Within SevenNet-l3i5 (machine-learned potential), Co6InGa3Al2 [Cm] is found to have a volume of 12.4 Å³ per atom.
Within RPA@r2SCAN, NaCl-type CoN is found to have an energy of formation of 0.49 eV per atom.
PtTi [P4/mmm] was studied in LDA (VWN), where its density of states within about 0.4 eV of the Fermi level equals 0.980 states/eV per atom.
Within r2SCAN, BaSrY2O5 [P-1] ((001)-plane biaxial strain: -0.75%) is found to have a calculated band gap of 3.51 eV.